Calculated properties

Within r2SCAN, MgYbF4 (#15) is found to have a color coordinate L* of 29, an a* coordinate in CIELAB color space of 5, a b* of 2 and a CIE 1976 a,b chroma of 5.
MnCsI3 (#194) was studied in r2SCAN+U+rVV10, where its Pugh's ratio B/G equals 2.90, its longitudinal speed of sound equals 2.19 km s⁻¹, its S-wave velocity VS equals 1.06 km s⁻¹, its average acoustic velocity equals 1.20 km s⁻¹, its Debye temperature θD equals 104 K and its theoretical minimum κL equals 0.21 W m-1 K-1.
UPa2K3N6 (#12) was studied in HSE06, where its calculated smallest direct band-gap energy Eg,dir equals 3.04 eV.
CrF3 (#148) was studied in r2SCAN+U+rVV10, where its formation enthalpy equals -2.94 eV/atom. In the lab, CrF3 (hexagonal, R-3c) shows a formation enthalpy of -1159 kJ/mol (298 K).
Within r2SCAN, CeLi2TeO6 (#148) is found to have an atomic volume of 11.9 Å^3/atom.
Pt6MnTa (#123) was studied in r2SCAN, where its shear modulus equals 102 GPa, its elastic modulus (E) equals 270 GPa, its Poisson's coefficient ν equals 0.32, its density equals 19 g/cm^3, its bulk modulus of elasticity equals 249 GPa and its universal anisotropy index A^U equals 0.39.
Within r2SCAN, La2YAlC (P4/mmm) is found to have a La-site Vzz of -30.7 ×10²¹ V/m², a La quadrupolar asymmetry parameter ηQ of 0.12, a magnitude of the La quadrupole coupling constant of 153 MHz, a frequency of the uppermost La NQR line of 32.7 MHz, an Y-site Vzz of -24.7 ×10²¹ V/m² and an Y quadrupolar asymmetry parameter ηQ of 0.00.
Within r2SCAN+rVV10, C10H12ClNO3 (#4) is found to have an n-type DOS effective mass of 4.8 mₑ, a 300 K effective density of conduction-band states NC of 2.6e+20 per cm³, a spacing of the two lowest CBs of 0.19 eV, a hole effective mass of 20 mₑ, a valence band DOS mass of 15 mₑ and an effective density of states in the valence band at 300 K of 1.5e+21 per cm³.
Ti4Nd3O12 (#62) was studied in HSE06 (remark: 4f levels left out), where its calculated E_gap equals 1.38 eV.
BaCm2Si3O10 (#11) was studied in r2SCAN, where its minimum silicon–oxygen bond distance d_min equals 1.61 Å, its shortest Cm–O bond length equals 2.28 Å and its minimum barium–oxygen bond distance d_min equals 2.68 Å.
C12H23NO6 (#1) was studied in r2SCAN+rVV10, where its hole mass mh at 4° off the b-axis equals 3.7 mₑ, its mh at 15° to the (001) plane normal equals 19 mₑ and its valence-band hole effective mass at an angle of 11° to the reciprocal axis a* equals 27 mₑ.
Within r2SCAN, In6Ni3La (#59) is found to have an average atomic basin volume of lanthanum from Bader analysis of 23.5 Å3, an average atomic basin volume of nickel from Bader analysis of 15.3 Å3 and an average atomic basin volume of indium from Bader analysis of 22.0 Å3.